Simulation summary

At the DFT (r2SCAN) level, AlNb$_{12}$Si$_5$C$_6$ (P-62m) shows a lattice parameter a of 5.545 angstrom, a cell length c of 12.61 angstrom, a theoretical density of 6.696 g/cc and an average nearest-neighbor distance of 2.311 angstrom.